Calculated properties

Q: What does DFT (PBEsol) give for a random distribution of S on the N sublattice of hafnium nitride (HfN) [Fm-3m, cubic] (2.9 defects per 100 lattice sites, i.e. 6% of the N sublattice)?
A: The typical spacing from one sulfur atom to the closest other sulfur atom is 4.87 Å, the typical nearest-neighbor distance from S to N is 3.16 Å, the typical nearest-neighbor distance from S to Hf is 2.43 Å, the typical spacing from one nitrogen atom to the closest other nitrogen atom is 3.15 Å, the typical nearest-neighbor distance from N to Hf is 2.25 Å and the typical spacing from one hafnium atom to the closest other hafnium atom is 3.09 Å.